TiTe₄ (P4/mcc, No. 124); rev-vdW-DF2; density of states within about 0.4 eV of the Fermi level: 0.346 states/eV per atom